First-principles data

- LaAg3S3 (space group R-3), (0001) surface: r2SCAN E_surf 0.26 J m⁻²
- NbTl3Se4 (space group I-43m, no. 217): r²SCAN, averaged at 300 K, over all directions direction-averaged hole mass 0.78 m0
- ThTl4Te4 (space group C2/m, no. 12), (20-3) slab: r2SCAN E_surf 0.11 J m⁻²
- AlNaSe2 (space group I4/mcm, no. 140): r²SCAN+rVV10 crystallographic density Dx 3.82 g/cm³, E_compound − E_competing phases 11 meV per atom, E_coh 3.77 eV atom⁻¹
- SnPd5P (space group P4/mmm, no. 123), (112) slab: RPA, on RPBE's structures OH adsorption energy E_ads calculated within the random-phase approximation (RPA) 0.33 eV
- Hf7N8 (space group P-1, no. 2), (212) slab: learned potential, on a structure that it relaxed and DFT didn't machine-learning force field (MLFF) adsorption energy ΔE_ads of O at a geometry relaxed only with the MLFF -0.79 eV
- BaNiAl4 (space group Cmcm): r2SCAN enthalpy of formation -0.26 eV atom⁻¹
- Hf2Te (space group C2/m): r2SCAN bulk elastic modulus 85 GPa